Simulation summary

BaCaLi₂P₂ (P3̄m1) was studied in DFT (PBEsol), where its bulk modulus equals 48 GPa.
Within PET-OMat-S+D3(BJ) (machine-learned potential), LaScSe₃ (Pnma) is found to have a bulk modulus of 64 GPa.
Within rVV10, HfTi₃N₄Br₄ (Pm) is found to have a bulk modulus of 55 GPa.
Cu2CdSnSSe3 (Cm) was studied in PET-OMAD-S (machine-learned potential), where its bulk modulus equals 62 GPa.
Ta₄Cr₃ (P6/mmm) was studied in PET-OMat-S (machine-learned potential), where its bulk modulus equals 222 GPa.
Within DFT (PBEsol), W₂SiP (P4mm) is found to have a bulk modulus of 255 GPa.
PtAgCu (P3m1) was studied in DFT (PBEsol), where its bulk modulus equals 186 GPa.
Within PET-OMAD-S (machine-learned potential), AuGeAs (P3m1) is found to have a bulk modulus of 97 GPa.
La₂MnO₂ (I4/mmm) was studied in DFT (PBEsol) (remark: not the ground state), where its bulk modulus equals 51 GPa.
RaGa₂Br₆ (R3) was studied in rVV10, where its bulk modulus equals 11 GPa.
Within SevenNet-l3i5 (machine-learned potential), V4CN (P-3m1) is found to have a bulk modulus of 211 GPa.
Fe₂CoSn₃ (Cmmm) was studied in DFT (PBEsol), where its bulk modulus equals 136 GPa.
BaRh3B2 (P6/mmm) was studied in SevenNet-0 (machine-learned potential), where its bulk modulus equals 155 GPa.
NaGeP (R3m) was studied in DFT (PBEsol), where its bulk modulus equals 43 GPa.
Within DFT (PBEsol), MnNiCu₂ (I4/mmm) is found to have a bulk modulus of 171 GPa.
Within HSE06 hybrid DFT, Ta₄Nb₂Mo (Cmmm) is found to have a bulk modulus of 205 GPa.